Calculated properties

| Compound | Space group | Case | Method | Result |
|---|---|---|---|---|
| SnGe6Si | Amm2 | - | PET-OMAD-S (machine-learned potential) | formation energy 0.04 eV/atom |
| Ga2TeSe | P3m1 | - | r2SCAN+rVV10 | formation energy -0.51 eV/atom |
| Sn2Cd2SiO8 | C2/m | - | PBEsol+D3(BJ) | me* 0.20 m_e |
| FeB | Pnma | up-up-down-down spin configuration | DFT (PBEsol) | average nearest-neighbor distance 1.955 angstrom |